DFT results

When boron-site beryllium complexed with a vacancy on the boron sublattice (Be$_\text{B}$–V$_\text{B}$) in h-boron nitride (defect charge -1, spin quantum number S = 1/2, quasi-C1 symmetry, lattice fixed at experiment) is calculated with HSE06, the combined contribution of all boron atoms to the net spin magnetisation is 0.03 electrons, the combined contribution of all beryllium atoms to the net spin magnetisation is 0.00 electrons and the combined contribution of all nitrogen atoms to the net spin magnetisation is 0.97 electrons. When silicon-site boron complexed with silicon-site magnesium (B$_\text{Si}$–Mg$_\text{Si}$) in 4H-silicon carbide (4H structure, defect charge -1, electron spin 1, pair of quasicubic Si lattice sites, roughly C1 symmetry) is calculated with HSE06 (remark: the ground state is unsure), the combined contribution of all boron atoms to the net spin magnetisation is 0.00 electrons, the combined contribution of all carbon atoms to the net spin magnetisation is 1.82 electrons, the combined contribution of all magnesium atoms to the net spin magnetisation is 0.11 electrons and the combined contribution of all silicon atoms to the net spin magnetisation is 0.07 electrons. We ran HSE06 on silicon-site boron complexed with interstitial fluorine (B$_\text{Si}$–F$_\text{i}$) in zincblende Si$_{0.5}$Ge$_{0.5}$ (ordered alloy, q = -1, S = 1/2, approximately C_3v symmetry) (remark: this charge is never the stable one; probably depends on the cell's size) and found that its combined contribution of all boron atoms to the net spin magnetisation is 0.01 electrons, its combined contribution of all fluorine atoms to the net spin magnetisation is 0.04 electrons, its combined contribution of all germanium atoms to the net spin magnetisation is 0.58 electrons and its combined contribution of all silicon atoms to the net spin magnetisation is 0.37 electrons. We ran r²SCAN on HSE06 geometries on silicon-site boron complexed with interstitial hydrogen (B$_\text{Si}$–H$_\text{i}$) in hafnium silicate in #141 (+1 charge state, S = 1/2, symmetry close to C1) and found that its combined contribution of all boron atoms to the net spin magnetisation is -0.02 electrons, its combined contribution of all hydrogen atoms to the net spin magnetisation is 0.00 electrons, its combined contribution of all hafnium atoms to the net spin magnetisation is -0.02 electrons, its combined contribution of all oxygen atoms to the net spin magnetisation is 1.04 electrons and its combined contribution of all silicon atoms to the net spin magnetisation is 0.00 electrons.